| compound | space group | system | theory | remark | result |
|---|---|---|---|---|---|
| γ-Ge3N4 | Fd-3m, No. 227 | Al_Ge (4-fold site), 1 of 12 replaced | r2SCAN | doubtful | total spin magnetic moment of the cell 0.010 μB; largest local magnetic moment (spin contribution) 0.001 μB |
| RuPtAl2 | Fm-3m | Au substituting for Pt, 1 in 8 | r2SCAN | - | ΔE_sub 2.25 eV |